Calculated properties

crystal & space group & theory & result \\
\hline
Mg6NiRh2 & No. 136 & DFT-r2SCAN & interband imaginary permittivity ε″ at 0.5 eV 80; interband imaginary permittivity ε″ at 0.75 eV 45; interband imaginary permittivity ε″ at 1 eV 25; interband imaginary permittivity ε″ at 1.25 eV 17; interband imaginary permittivity ε″ at 1.5 eV 15; interband imaginary permittivity ε″ at 2 eV 12 \\
SrNi2P2 & P4/nmm & DFT-r2SCAN & interband imaginary permittivity ε″ at 3 eV 6.0; interband imaginary permittivity ε″ at 5 eV 8.9 \\